Calculated properties

clean (110) surface of molybdenum, aniline adsorbed, surface cell area 1.12 nm²; r²SCAN+rVV10; d(C_ads–Mo_surf), shortest: 2.20 Å; d(N_ads–Mo_surf), shortest: 2.30 Å; increase in d(C-C) over its gas-phase value for the adsorbed molecule's most stretched C-C bond: 5 %; net Bader charge of the adsorbed molecule: -0.97 e